Simulation summary

monoclinic HfO2(-111) fluorinated to 18.3 F atoms/nm², surface Hf atom (bonded to 3 O and 4 F, and to O of the adsorbate; 2.2 Å below the adsorbate-free surface's top heavy atom) beside intact adsorbed Mo(CO)6, adsorbed at an areal density of 0.76/nm²
functional: r2SCAN on r2SCAN+rVV10 geometries
remark: the surface is metastable, as it has a lower form; a bond of the surface opens; less sure, as electrons probably drifted into a level that the hole pulls down
QTAIM charge of Hf in the presence of the core hole, including the hole's charge: 2.83 e

low quartz (O2Si), Hf_Si-As_Si complex, charge +1, atom: Hf with 4 O at 1.90 to 1.99 Å, part of the defect
functional: r²SCAN
ground-state q_Bader(Hf): 2.59 e